Calculated properties

Calculations on an O atom (bonded to 3 Ga at 1.87 to 1.95 Å; 3.5 Å from the defect's centre; 3.9 Å into the amorphous InGaZnO4 from the interface) at N on O's site with added H (charge 0; 0.7 Å into the amorphous InGaZnO4 from the interface) in a stack of a-Al2O3 on a-InGaZnO4 with r2SCAN ΔSCF on HSE06 geometries (remark: atoms' shifts narrowly missed their lab check; one small model of the interface; includes a wider rearrangement of the stack) yield an O 1s core-level shift relative to the same atom in the defect-free structure of -0.02 eV.

With PBEsol ΔSCF on HSE06 geometries, we obtain for an O atom (bonded to 1 Si at 1.66 Å, 1 Al at 1.84 Å and 1 Zr at 2.24 Å; bonded to the added Al; 0.1 Å into the orthorhombic Hf0.5Zr0.5O2 from the interface) at an O vacancy with 2 Al in place of Zr and Hf beside it (charge 0; 1.2 Å into the orthorhombic Hf0.5Zr0.5O2 from the interface) in a stack of orthorhombic Hf0.5Zr0.5O2(100) film on an amorphous SiO2 substrate (remark: atoms' shifts narrowly missed their lab check; one small model of the interface; the alloy is an ordered stand-in) an O 1s core-level binding energy shift, referenced to the mean line inside orthorhombic Hf0.5Zr0.5O2 without the defect of 1.23 eV, an initial-state part of the O 1s shift relative to the mean line inside the orthorhombic Hf0.5Zr0.5O2 without the defect of 0.31 eV and an O 1s final-state shift relative to the mean line of the defect-free orthorhombic Hf0.5Zr0.5O2 interior of 0.92 eV.

With HSE06 ΔSCF, we obtain for an O atom (bonded to 1 H at 0.96 Å and 2 Al at 1.80 to 1.88 Å; bonded to the added H; 3.0 Å into the amorphous Al2O3 from the interface) at an O vacancy with added 2 H (charge +4; 2.4 Å into the amorphous Al2O3 from the interface) in a stack of a-Al2O3 on a-SiO2 (remark: atoms' shifts narrowly missed their lab check; one small model of the interface; includes a wider rearrangement of the stack; an unsure alignment; atoms move off their sites; the passivant doesn't stay bonded at the defect) an O 1s BE shift (reference: mean peak position inside the amorphous Al2O3, defect absent) of 3.79 eV.

With r2SCAN ΔSCF, we obtain for an O atom (bonded to 3 Zr at 2.15 to 2.46 Å and 1 Pt at 2.16 Å; 2.2 Å into the amorphous ZrO2 from the electrode's outer plane) in a stack of amorphous ZrO2 between Pt(111) electrodes (remark: atoms' shifts narrowly missed their lab check; one small model of the interface; the shift's zero is unsure by a few tenths of an eV) a ΔE_B(O 1s) relative to the a-ZrO2 average taken 3–5.5 Å from the metal electrode of 0.36 eV.

With LAK ΔSCF on r2SCAN geometries, we obtain for an O atom (neighbours Zn at 1.89 Å (which has 3 O), Zn at 1.99 Å (5 O), Zn at 2.00 Å (4 O), In at 2.23 Å (5 O)) in amorphous In-Ga-Zn-O (In:Ga:Zn = 1:3:6) (pristine, quenched model 5) (remark: not checked against measurements; a learned potential made the glass) an O 1s core-level binding energy shift relative to the O average in the defect-free film of -0.03 eV.

Calculations on Au on Zr's site in monoclinic ZrO2 (P21/c) (charge -1, atom: O with 3 Zr at 2.05 to 2.18 Å, 3.0 Å from the defect) with HSE06 ΔSCF on r2SCAN geometries (remark: such values missed their lab check) yield an O 1s core-level shift relative to the same site in the perfect crystal of -0.98 eV and an O 1s core-level shift with respect to the site-averaged pristine bulk value of -0.73 eV.

Calculations on Si on Hf's site next to interstitial H in HfSiO4 (I41/amd) (charge +1, atom: O with 1 H at 1.00 Å, 1 Si at 1.66 Å and 1 Hf at 2.38 Å, 1.0 Å from the defect) with r2SCAN ΔSCF (remark: such values missed their lab check) yield an O 1s core-level shift relative to the perfect crystal of 1.74 eV, an initial-state contribution to the O 1s core-level shift relative to the perfect crystal of 1.28 eV and a screening contribution to the O 1s binding-energy shift with respect to the pristine crystal of 0.46 eV.

Calculations on a surface O atom (bonded to 2 La, and to Si of the adsorbate; 0.1 Å above the adsorbate-free surface's top heavy atom) beside reacted SiCl4 (split into Cl3Si (on O) and Cl (on La)) on hydroxylated h-La2O3(0001) with 10.0 OH nm⁻² (at a coverage of 0.83/nm²) with HSE06 ΔSCF on r2SCAN+rVV10 geometries (remark: its lab check passed, but had no case like this; one of several forms of this termination; the surface is metastable, as it has a lower form; the substrate's O line converged slowly; other products may be lower; a little less sure, as it converged slowly) yield an oxygen 1s core-electron binding energy shift (ΔCEBE) from the same level in the substrate of 2.20 eV.

Calculations on an O atom (of a hydroxyl; neighbours Zn at 2.05 Å (which has 5 O), In at 2.15 Å (5 O), In at 2.21 Å (5 O); H at 0.995 Å; 0.99 Å from the defect) at interstitial H (charge -1; as a hydroxyl; nearest metals In at 2.5 Å, In at 2.5 Å, Zn at 2.5 Å, In at 2.6 Å and In at 2.7 Å) in amorphous In-Ga-Zn-O (In:Ga:Zn = 5:1:3) with HSE06 ΔSCF on r2SCAN geometries (remark: a learned potential made the glass; it may ionize in a larger cell; metals trap two of the electrons, and in HSE06 such forms are almost never as stable as charge +1; includes a lasting rearrangement of the glass; without the cell's charged background, about 0.2 eV higher per unit of positive charge) yield an O 1s core-level binding energy shift relative to the O average in the defect-free film of 1.21 eV.

Calculations on an O atom (bonded to C and Ti, and to Ni of the surface) of intact adsorbed Ti(OiPr)4 on bare NiSi(010), in the setting Pnma, whose b is the shortest axis (coverage 0.44 per nm²) with PBEsol ΔSCF on r2SCAN+rVV10 geometries (remark: not checked against measurements; the thin slab distorts; the surface is metastable, as it has a lower form; partly dissociated, with a bond stretched by over 18%) yield a core-level O 1s binding-energy shift (relative to O bonded to C and Ti in gaseous Ti(OiPr)4, after adding the adsorbate-free surface's work function) of -0.15 eV.

With r2SCAN ΔSCF, we obtain for an O atom (neighbours Ga at 1.88 Å (which has 4 O), Ga at 1.93 Å (4 O), Ga at 1.95 Å (4 O); 2.36 Å from the defect) at an O vacancy holding one H (charge +1; as H on metal; the missing O was bonded to 2 In and 2 Ga; nearest metals Ga at 2.1 Å, In at 2.2 Å, Ga at 2.4 Å, In at 2.9 Å and In at 3.4 Å) in amorphous In-Ga-O with In:Ga = 1:1 (remark: not checked against measurements; a learned potential made the glass; the structure isn't a minimum in HSE06; without the cell's charged background, about 0.2 eV higher per unit of positive charge) an O 1s core-level binding energy shift relative to the O average in the defect-free film of 1.30 eV.

Calculations on an O atom (bonded to 1 H at 0.96 Å, 1 Si at 1.68 Å and 1 In at 2.39 Å; bonded to the added H; 2.0 Å into the amorphous SiO2 from the interface) at interstitial H (charge +1; 2.8 Å into the amorphous SiO2 from the interface) in a stack of a-SiO2/a-InGaZnO4 stack (model 2) with HSE06 ΔSCF (remark: atoms' shifts narrowly missed their lab check; one small model of the interface; includes this model's interface dipole) yield an O 1s BE shift (reference: mean peak position inside the amorphous InGaZnO4, defect absent) of 3.73 eV.

Calculations on an O atom (bonded to C and Si, and to Cu of the surface) of intact adsorbed SiPh(OMe)3 on Cu(111) (clean surface) (at a coverage of 0.67/nm²) with RPBE ΔSCF on r2SCAN+rVV10 geometries (remark: not checked against measurements) yield a core-level O 1s binding-energy shift (relative to O bonded to C and Si in gaseous SiPh(OMe)3, after adding the adsorbate-free surface's work function) of -0.35 eV.

With HSE06 ΔSCF on r2SCAN geometries, we obtain for an O atom (neighbours Ga at 1.87 Å (which has 4 O), Ga at 1.97 Å (4 O), In at 2.27 Å (5 O), In at 2.47 Å (6 O); 1.48 Å from the defect) at an O vacancy (charge +2; the missing O was bonded to 3 Ga; nearest metals Ga at 1.6 Å, Ga at 2.0 Å, Ga at 2.1 Å, In at 2.9 Å and Ga at 3.6 Å) in amorphous In-Ga-O with In:Ga = 1:5 (remark: not checked against measurements; a learned potential made the glass; without the cell's charged background, about 0.2 eV higher per unit of positive charge) an O 1s core-level binding energy shift relative to the O average in the defect-free film of 0.74 eV.

With r2SCAN ΔSCF, we obtain for Ga on Mg's site next to Sc on Mg's site in MgO (Fm-3m) (charge 0, atom: O with 4 Mg at 1.90 to 2.15 Å, 1 Sc at 2.11 Å and 1 Ga at 2.47 Å, 2.1 Å from the defect) (remark: such values missed their lab check) an O 1s core-level shift relative to the perfect crystal of -0.96 eV, an initial-state contribution to the O 1s core-level shift relative to the perfect crystal of -0.49 eV and a screening contribution to the O 1s binding-energy shift with respect to the pristine crystal of -0.47 eV.

Calculations on an O atom (in C4H10AlO4; bonded to H and O; accepting an H bond from O, donating an H bond to O) of the adsorbed product of the step O-AlMe(OiPr)* + O3 → O-AlMe(OCMe2-OOOH)* (earlier: AlMe2(OiPr) monomer binds at O-H and loses Me as CH4) on hydroxylated α-Al2O3(0001) (15.3 bridging OH/nm²) (at a coverage of 0.73/nm²) with r2SCAN ΔSCF on r2SCAN+rVV10 geometries (remark: not checked against measurements; the product may have lower forms; less sure, as electrons probably drifted into a level that the hole pulls down) yield an O 1s core-level shift (CLS) from O bonded to O in the free O3 molecule of -4.27 eV and a final-state contribution to the O 1s core-level shift relative to O bonded to O in gas-phase O3 of -1.64 eV.

Calculations on an O atom (of a hydroxyl; neighbours Ga at 2.10 Å (which has 5 O), In at 2.14 Å (5 O), In at 2.33 Å (6 O); H at 0.973 Å; 0.97 Å from the defect) at interstitial H (charge -1; as a hydroxyl; nearest metals Ga at 2.6 Å, In at 2.7 Å, In at 2.8 Å, In at 3.0 Å and In at 3.4 Å) in amorphous In-Ga-Zn oxide (In:Ga:Zn = 3:2:1) with LAK ΔSCF on r2SCAN geometries (remark: a learned potential made the glass; it may ionize in a larger cell; metals trap two of the electrons, and in HSE06 such forms are almost never as stable as charge +1; without the cell's charged background, about 0.2 eV higher per unit of positive charge) yield an O 1s core-level binding energy shift relative to the O average in the defect-free film of 1.68 eV.

With r2SCAN ΔSCF, we obtain for an O atom (neighbours In at 2.08 Å (which has 5 O), In at 2.09 Å (5 O), Zn at 2.18 Å (5 O), In at 2.38 Å (5 O); 1.88 Å from the defect) at an O vacancy (charge +2; the missing O was bonded to 2 In and 1 Zn; nearest metals Zn at 2.3 Å, In at 2.3 Å, In at 2.5 Å, Zn at 3.0 Å and Zn at 3.1 Å) in amorphous In-Zn-O with In:Zn = 5:1 (remark: not checked against measurements; a learned potential made the glass; without the cell's charged background, about 0.2 eV higher per unit of positive charge) an O 1s core-level binding energy shift relative to the O average in the defect-free film of 0.61 eV.

Calculations on an O atom (neighbours Zn at 1.97 Å (which has 3 O), Zn at 2.13 Å (5 O), Zn at 2.13 Å (4 O), In at 2.17 Å (6 O), Zn at 2.50 Å (5 O); 2.51 Å from the defect) at an O vacancy with one H 2.3 Å away (charge -1; as H on metal; the missing O was bonded to 1 In and 3 Zn; the metals nearest to the vacant site are In at 1.5 Å, Zn at 1.7 Å, Zn at 1.9 Å, Zn at 2.4 Å and Zn at 3.4 Å) in amorphous In-Zn-O with In:Zn = 1:1 with LAK ΔSCF on r2SCAN geometries (remark: not checked against measurements; a learned potential made the glass; it may ionize in a larger cell; metals trap two of the electrons, and in HSE06 such forms are almost never as stable as charge +1; without the cell's charged background, about 0.2 eV higher per unit of positive charge) yield an O 1s core-level binding energy shift relative to the O average in the defect-free film of -0.31 eV.

With r2SCAN ΔSCF, we obtain for a complex of a beryllium substitutional on gallium and a carbon substitutional on oxygen in β-Ga2O3 (charge +3, on the Ga site with 6 O at 1.94 to 2.07 Å and the O site with 4 Ga at 1.87 to 2.07 Å, atom: O with 1 C at 1.30 Å and 1 Ga at 1.95 Å, 1.3 Å from the defect) (remark: such values missed their lab check) an O 1s core-level shift relative to the same site in the perfect crystal of 2.93 eV, an O 1s core-level shift with respect to the site-averaged pristine bulk value of 2.70 eV, an initial-state O 1s binding-energy shift with respect to the corresponding site in the pristine crystal of 2.71 eV and a final-state contribution to the O 1s core-level shift relative to the same site in the perfect crystal of 0.22 eV.

With LAK ΔSCF on r2SCAN geometries, we obtain for an O atom (bonded to 3 Zr at 2.02 to 2.12 Å; 3.5 Å from the defect's centre; 4.2 Å into the monoclinic ZrO2(010) from the electrode's outer plane) at interstitial F (2.1 Å into the monoclinic ZrO2(010) from the electrode's outer plane) in a stack of monoclinic ZrO2(010) between TiN(001) electrodes with 5.5 more O per nm² (remark: atoms' shifts narrowly missed their lab check; one small model of the interface; includes a wider rearrangement of the stack) an O 1s core-level shift relative to the same atom in the defect-free structure of 0.34 eV.

With PBEsol ΔSCF on HSE06 geometries, we obtain for an O atom (bonded to 2 Si at 1.59 to 1.64 Å with an angle of 168°; 2.8 Å from the defect's centre; 2.6 Å into the amorphous SiO2 from the interface at the Si face (0001) of 4H-SiC) at a Si dangling bond (backed by three C) with added SH (charge 0; 0.8 Å into the amorphous SiO2 from the interface at the Si face (0001) of 4H-SiC) in a stack of SiO2 on the polar faces of 4H-SiC (remark: atoms' shifts narrowly missed their lab check; one small model of the interface) an O 1s core-level shift relative to the same atom in the defect-free structure of -0.76 eV, an initial-state component of the O 1s CLS vs. the same atom in the defect-free cell of -0.60 eV and a ΔE_B^final(O 1s), screening term only, vs. the same atom without the defect of -0.16 eV.

Calculations on a complex of a silicon substitutional on aluminum and an aluminum vacancy defect in rhombohedral perovskite LaAlO3 (charge -2, atom: O with 1 Si at 1.71 Å and 4 La at 2.46 to 2.72 Å, 1.7 Å from the defect) with PBEsol ΔSCF on r2SCAN geometries (remark: such values missed their lab check) yield an O 1s core-level shift relative to the perfect crystal of -0.39 eV.

Calculations on an O atom (bonded to 3 Hf at 2.11 to 2.25 Å and 1 Ta at 2.23 Å; 3.8 Å from the defect's centre; 2.2 Å into the monoclinic HfO2(001) from the electrode's outer plane) at an O vacancy (2.1 Å into the monoclinic HfO2(001) from the electrode's outer plane) in a stack of monoclinic HfO2(001) film with TaC(001) top and bottom electrodes with PBEsol ΔSCF on r2SCAN geometries (remark: atoms' shifts narrowly missed their lab check; one small model of the interface; the stack has a lower, rebuilt form; atoms move off their sites; the shift's zero is unsure by a few tenths of an eV) yield an O 1s core-level shift relative to the mean binding energy 3 to 5.5 Å from the metal in defect-free monoclinic HfO2(001) of -0.21 eV, an initial-state part of the O 1s XPS chemical shift, measured from the mean line position 3–5.5 Å away from the metal in (001)-oriented monoclinic HfO2 with the defect absent of 0.26 eV and an O 1s final-state shift relative to the mean line of defect-free monoclinic HfO2(001) between 3 and 5.5 Å from the metal of -0.47 eV.

Calculations on an added O atom (bonded to 1 Al at 1.70 Å and 1 Ti at 1.75 Å with an angle of 119°; 1.7 Å into the amorphous Al2O3 from the electrode's outer plane) at interstitial O (1.7 Å into the amorphous Al2O3 from the electrode's outer plane) in a stack of sandwich of non-crystalline Al2O3 between TiN(001) slabs (oxygen content raised by 5.2 atoms per nm²) with PBEsol ΔSCF on r2SCAN geometries (remark: atoms' shifts narrowly missed their lab check; one small model of the interface; the stack has a lower, rebuilt form; includes a wider rearrangement of the stack; atoms move off their sites; the shift's zero is unsure by a few tenths of an eV) yield an E_B(O 1s) − ⟨E_B⟩(O 1s in defect-free amorphous Al2O3, 3–5.5 Å from the metal) of -1.07 eV, an O 1s binding-energy shift excluding final-state screening, referenced to the average 3 to 5.5 Å from the metal in amorphous Al2O3 without the defect of 0.04 eV and a final-state component of the O 1s CLS vs. the mean line in defect-free a-Al2O3 at 3–5.5 Å from the metal of -1.11 eV.

With LAK ΔSCF on r2SCAN geometries, we obtain for an O atom (neighbours In at 2.11 Å (which has 5 O), Ga at 2.14 Å (5 O), In at 2.18 Å (6 O), In at 2.19 Å (5 O)) in amorphous In-Ga-O with In:Ga = 1:2 (pristine, quenched model 5) (remark: not checked against measurements; a learned potential made the glass) an O 1s core-level binding energy shift relative to the O average in the defect-free film of 0.02 eV.

With HSE06 ΔSCF, we obtain for an O atom (bonded to 3 Al at 1.77 to 1.93 Å; 4.6 Å into the amorphous Al2O3 from the interface) in a stack of overlayer of Al2O3 on (001)-oriented GaSb terminated by gallium atoms (remark: atoms' shifts narrowly missed their lab check; one small model of the interface) an oxygen 1s binding energy minus its average over the interior of the amorphous Al2O3 layer of 0.57 eV.

Calculations on a complex of an aluminum substitutional on yttrium and a silicon substitutional on yttrium in cubic Y2O3 (Ia-3) (charge -1, on the Y site with 6 O at 2.28 Å and the Y site with 6 O at 2.25 to 2.33 Å, atom: O with 1 Al at 1.79 Å and 2 Y at 2.26 to 2.40 Å, 1.8 Å from the defect) with r2SCAN ΔSCF (remark: such values missed their lab check) yield an O 1s core-level shift relative to the perfect crystal of -0.87 eV, an initial-state contribution to the O 1s core-level shift relative to the perfect crystal of -0.95 eV and a screening contribution to the O 1s binding-energy shift with respect to the pristine crystal of 0.08 eV.

With LAK ΔSCF on r2SCAN geometries, we obtain for an O atom (neighbours Zn at 1.90 Å (which has 3 O), Zn at 1.97 Å (4 O), Zn at 2.04 Å (5 O), In at 2.48 Å (5 O); 2.96 Å from the defect) at interstitial H (charge -1; as H on metal; nearest metals Zn at 1.7 Å, In at 1.9 Å, Zn at 2.2 Å, Zn at 3.3 Å and Zn at 3.3 Å) in amorphous In-Ga-Zn oxide (In:Ga:Zn = 5:1:6) (remark: not checked against measurements; a learned potential made the glass; usually not the lowest form at this charge; without the cell's charged background, about 0.2 eV higher per unit of positive charge) an O 1s core-level binding energy shift relative to the O average in the defect-free film of -0.23 eV.

With LAK ΔSCF on r2SCAN geometries, we obtain for an O atom (neighbours Zn at 1.95 Å (which has 4 O), Ga at 1.95 Å (5 O), Ga at 2.02 Å (5 O), Zn at 2.03 Å (4 O)) in amorphous In-Ga-Zn oxide (In:Ga:Zn = 1:2:1) (defect-free, quenched sample 8) (remark: not checked against measurements; a learned potential made the glass) an O 1s core-level binding energy shift relative to the O average in the defect-free film of 0.74 eV.

With r2SCAN ΔSCF on HSE06 geometries, we obtain for an O atom (bonded to 2 Si at 1.64 Å with an angle of 166°; 2.2 Å from the defect's centre; 0.4 Å into the amorphous Si4O5N2 from the interface) at an N vacancy (charge 0; spin moment 1 μB; 0.4 Å into the amorphous Si4O5N2 from the interface) in a stack of Si4O5N2-on-silicon system with (001) substrate orientation (remark: atoms' shifts narrowly missed their lab check; one small model of the interface; the mean of any spin-split line) an O 1s BE shift (reference: mean peak position inside the amorphous Si4O5N2, defect absent) of -0.66 eV.

With LAK ΔSCF on r2SCAN geometries, we obtain for an O atom (neighbours Zn at 1.95 Å (which has 4 O), Zn at 1.97 Å (4 O), In at 2.17 Å (5 O), In at 2.48 Å (6 O)) in amorphous In-Zn-O with In:Zn = 1:2 (pristine, quenched model 6) (remark: not checked against measurements; a learned potential made the glass) an O 1s core-level binding energy shift relative to the O average in the defect-free film of -0.31 eV.